DFT results

hybrid DFT (HSE06) run on bixbyite In2O3 [Ia-3], vacancy of In, charge 0, spin 1/2, on the In site with 6 O at a mean 2.19 Å, about C2 symmetry, nucleus: In with 6 O at 2.13 to 2.47 Å, 2.47 Å from the atom with the most spin, mean of 2 alike (remark: the isotropic part lacks core polarization) finished: ¹¹⁵In HFC tensor principal value closest to zero = -30.2 MHz, principal ¹¹⁵In hyperfine coupling constant of intermediate magnitude = -31.8 MHz, largest-magnitude principal value of the ¹¹⁵In hyperfine tensor = -32.3 MHz
hybrid DFT (HSE06) run on IGZO [P2/m], osmium at the gallium position, Ga and Zn ordered in rows, charge +2, spin 1/2, about Cs symmetry, nucleus: In with 6 O at 2.15 to 2.28 Å, 3.72 Å from the atom with the most spin (remark: the isotropic part lacks core polarization) finished: ¹¹⁵In HFC tensor principal value closest to zero = -5.58 MHz, principal ¹¹⁵In hyperfine coupling constant of intermediate magnitude = -5.80 MHz, largest-magnitude principal value of the ¹¹⁵In hyperfine tensor = -6.02 MHz